(0001)-oriented hexagonal Au2In3 surface (No. 194), t_film = 19.9 Å | WC | work function 3.85 eV
BaCrO4 (I41/amd), (110) surface, 8.3 Å film | SCAN+rVV10 (remark: doubtful: it includes the strain energy of another functional's geometry) | surface energy per unit area 0.47 J/m2